First-principles data

Compound  Symmetry  Method  Formation energy [eV/atom]  measured
sodium manganese trichloride (NaMnCl$_{3}$)  Pnma, No. 62  r2SCAN+U  -1.8  NaMnCl3 (R-3): formation enthalpy -214.5 kcal/mol (298 K, solution calorimetry)